Task: estimate the PBEsol+DMFT result for Cr1 N4 Sc3 (space group P2/c).
Answer: largest lasting magnetic moment of any d shell in the paramagnetic regime 2.836 μB and instantaneous d-shell moment (maximum over sites) 3.077 μB

Q: What does PBEsol+DMFT give for FePtNi4 (space group C2/m)?
A: The largest lasting magnetic moment of any d shell in the paramagnetic regime is 2.589 μB and the instantaneous d-shell moment (maximum over sites) is 2.803 μB.

Task: estimate the PBEsol+DMFT result for Ge2 Ir1 Rh1 Sr1 (space group I-4m2) (under biaxial strain of +1% in the (110) plane).
Answer: largest lasting magnetic moment of any d shell in the paramagnetic regime 0.022 μB, instantaneous d-shell moment (maximum over sites) 1.155 μB and QP mass enhancement 1.024

Q: What does PBEsol+DMFT give for Fe3 Ga1 N1 (space group Cmcm) (under biaxial strain of +1.5% in the (001) plane)?
A: The largest lasting magnetic moment of any d shell in the paramagnetic regime is 1.761 μB, the instantaneous d-shell moment (maximum over sites) is 2.316 μB and the QP mass enhancement is 3.752.

Task: estimate the PBEsol+DMFT result for As1 Co1 Sc2 (space group Amm2) (under biaxial strain of -1.2% in the (010) plane).
Answer: largest lasting magnetic moment of any d shell in the paramagnetic regime 0.277 μB, instantaneous d-shell moment (maximum over sites) 1.438 μB and QP mass enhancement 1.312

Task: estimate the PBEsol+DMFT result for Co2 La6 Ni1 (space group P-31m).
Answer: largest lasting magnetic moment of any d shell in the paramagnetic regime 0.006 μB, instantaneous d-shell moment (maximum over sites) 1.385 μB and QP mass enhancement 1.031

Task: estimate the PBEsol+DMFT result for Mn1 Ni4 Y1 (space group F-43m).
Answer: largest lasting magnetic moment of any d shell in the paramagnetic regime 3.859 μB and instantaneous d-shell moment (maximum over sites) 3.954 μB

Q: What does PBEsol+DMFT give for Fe1 V3 (space group Pm-3n)?
A: The largest lasting magnetic moment of any d shell in the paramagnetic regime is 0.178 μB, the instantaneous d-shell moment (maximum over sites) is 1.861 μB and the QP mass enhancement is 1.288.

Q: What does PBEsol+DMFT give for Fe3InCd2 (space group P4/mmm)?
A: The largest lasting magnetic moment of any d shell in the paramagnetic regime is 2.348 μB and the instantaneous d-shell moment (maximum over sites) is 2.570 μB.

Q: What does PBEsol+DMFT give for Al3 Pt1 Ti2 (space group P6₃/mmc) (under biaxial strain of +3% in the (0001) plane)?
A: The largest lasting magnetic moment of any d shell in the paramagnetic regime is 0.460 μB, the instantaneous d-shell moment (maximum over sites) is 1.696 μB and the QP mass enhancement is 1.352.

Task: estimate the PBEsol+DMFT result for Bi1 Mn2 Na3 O6 (space group C2/m) (under 10 GPa pressure).
Answer: largest lasting magnetic moment of any d shell in the paramagnetic regime 3.888 μB and instantaneous d-shell moment (maximum over sites) 3.961 μB

Q: What does PBEsol+DMFT give for Fe3 Ni1 S6 (space group R-3)?
A: The largest lasting magnetic moment of any d shell in the paramagnetic regime is 0.809 μB, the instantaneous d-shell moment (maximum over sites) is 1.781 μB and the QP mass enhancement is 1.730.

Q: What does PBEsol+DMFT give for P2 Pd1 Si1 (space group Ima2)?
A: The largest lasting magnetic moment of any d shell in the paramagnetic regime is 0.032 μB, the instantaneous d-shell moment (maximum over sites) is 0.827 μB and the QP mass enhancement is 1.026.

Q: What does PBEsol+DMFT give for MoSi2-type Ti₂Pd (space group I4/mmm) (shear strain of +1.5% between the [100] and [001] directions)?
A: The largest lasting magnetic moment of any d shell in the paramagnetic regime is 0.109 μB, the instantaneous d-shell moment (maximum over sites) is 1.665 μB and the QP mass enhancement is 1.178.

Q: What does PBEsol+DMFT give for Mn4 Ni5 (space group I4/mmm) (+3% equibiaxial strain in (001), other strain components zero) (remark: not the ground state)?
A: The largest lasting magnetic moment of any d shell in the paramagnetic regime is 3.438 μB and the instantaneous d-shell moment (maximum over sites) is 3.620 μB.

Q: What does PBEsol+DMFT give for V6Pb2O (space group P-3m1)?
A: The largest lasting magnetic moment of any d shell in the paramagnetic regime is 0.233 μB, the instantaneous d-shell moment (maximum over sites) is 1.885 μB and the QP mass enhancement is 1.405.

Task: estimate the PBEsol+DMFT result for Co5 Fe2 Ni5 (space group C2/m) (under biaxial strain of -1% in the (010) plane).
Answer: largest lasting magnetic moment of any d shell in the paramagnetic regime 2.143 μB and instantaneous d-shell moment (maximum over sites) 2.530 μB

Task: estimate the PBEsol+DMFT result for In2 O7 Ti2 (space group C2/m) (under biaxial strain of -2% in the (001) plane).
Answer: largest lasting magnetic moment of any d shell in the paramagnetic regime 0.000 μB and instantaneous d-shell moment (maximum over sites) 1.196 μB

Task: estimate the PBEsol+DMFT result for Ti4Mo3 (space group Cm) (at 5 GPa).
Answer: largest lasting magnetic moment of any d shell in the paramagnetic regime 0.159 μB, instantaneous d-shell moment (maximum over sites) 1.751 μB and QP mass enhancement 1.153

Task: estimate the PBEsol+DMFT result for Al1 Co3 Ni1 Ta1 (space group R3m).
Answer: largest lasting magnetic moment of any d shell in the paramagnetic regime 0.276 μB, instantaneous d-shell moment (maximum over sites) 1.459 μB and QP mass enhancement 1.445

Q: What does PBEsol+DMFT give for Co7 Ni1 (space group Fm-3m)?
A: The largest lasting magnetic moment of any d shell in the paramagnetic regime is 0.836 μB, the instantaneous d-shell moment (maximum over sites) is 1.635 μB and the QP mass enhancement is 2.369.

Task: estimate the PBEsol+DMFT result for Mo3 S8 V1 (space group P-6m2) (under biaxial strain of -1.5% in the (0001) plane).
Answer: largest lasting magnetic moment of any d shell in the paramagnetic regime 0.430 μB, instantaneous d-shell moment (maximum over sites) 1.803 μB and QP mass enhancement 1.380

Q: What does PBEsol+DMFT give for Fe3 Ni1 (space group P2/m) (uniaxially strained by -1% along [100])?
A: The largest lasting magnetic moment of any d shell in the paramagnetic regime is 1.867 μB and the instantaneous d-shell moment (maximum over sites) is 2.388 μB.

Task: estimate the PBEsol+DMFT result for Nb1 Pd2 (space group Immm).
Answer: largest lasting magnetic moment of any d shell in the paramagnetic regime 0.118 μB, instantaneous d-shell moment (maximum over sites) 1.759 μB and QP mass enhancement 1.110